transition-state theory on HSE06-D3(BJ)//r²SCAN+rVV10 run on mono-Cl-terminated Si(100)-(2×1) (one Cl bonded to each dimer atom), etch step (*Si)2SiCl2 + HCl(g) → (*Si)SiCl3 + *SiH (HCl breaking the Si-Si back bond; once the site has reacted with 1 HCl), 1.18 nm² supercell (remark: r2SCAN+rVV10 missed its lab check on barriers; includes the strain of a crowded layer) finished: log10 of the gas-surface reaction rate per open site in s⁻¹ at 1 Torr and 25 °C, gas phase as the initial state = -25.5, log10 of the gas-surface reaction rate per open site in s⁻¹ at 1 Torr and 250 °C, gas phase as the initial state = -13.5, log10 of the gas-surface reaction rate per open site in s⁻¹ at 1 Torr and 600 °C, gas phase as the initial state = -7.0, log10 of the rate constant (s⁻¹) from the adsorbed state at 25 °C = -20.2, log10 of the rate constant (s⁻¹) from the adsorbed state at 250 °C = -7.1
transition-state theory on HSE06-D3(BJ)//r²SCAN+rVV10 run on amorphous SiO2 with 4.1 OH groups per square nanometer, reaction O-H* + SiMe3Cl → O-SiMe2Cl* + CH4 (first ligand exchange), 1.45 nm² supercell (remark: r2SCAN+rVV10 missed its lab check on barriers; one patch of a glass that a learned potential made) finished: common logarithm of the barrier-crossing frequency per free site, in s⁻¹, from the gas at 1 Torr and 200 °C = -11.6, common logarithm of the barrier-crossing frequency per free site, in s⁻¹, from the gas at 1 Torr and 300 °C = -9.5, common logarithm of the barrier-crossing frequency per free site, in s⁻¹, from the gas at 1 Torr and 400 °C = -8.0, log10 of the rate constant in s⁻¹ from the adsorbed state at 100 °C = -16.0, log10 of the rate constant in s⁻¹ from the adsorbed state at 200 °C = -10.2, log10 of the rate constant in s⁻¹ from the adsorbed state at 300 °C = -6.4